W₂N [I4₁/amd], free-standing [001] NW (diameter 0.48 nm), 12 atoms per repeat, as W8N4; PBEsol on rescaled r²SCAN geometries (remark: this method missed its lab check on elements' work functions; counted from a Fermi level inside its gap); WF 3.80 eV